Calculated properties

bare AlN(10-10), surface Al atom (bonded to 3 N, and to F of the adsorbate; level with the adsorbate-free surface's top heavy atom; one of 2 alike) beside reacted XeF2 (split into Xe (on Al) and 2 × F (on Al)), coverage 1.08 per nm² by HSE06 ΔSCF on r2SCAN+rVV10 geometries (remark: its lab check passed, but had no case like this; other products may be lower; less sure, as electrons probably drifted into a level that the hole pulls down) -> core-level Al 2p3/2 binding-energy shift (relative to the substrate's own line) 0.66 eV
a-Al$_2$O$_3$ (7.2 F/nm²), surface Al atom (bonded to F and 3 O; 1.6 Å below the adsorbate-free surface's top heavy atom) beside intact adsorbed H2O2, θ = 0.90 nm⁻² by HSE06 ΔSCF on r2SCAN+rVV10 geometries (remark: its lab check passed, but had no case like this; one small patch, and a learned potential made the glass; the surface is metastable, as it has a lower form; a bond of the surface opens) -> core-level Al 2p3/2 binding-energy shift (relative to the substrate's own line) -0.10 eV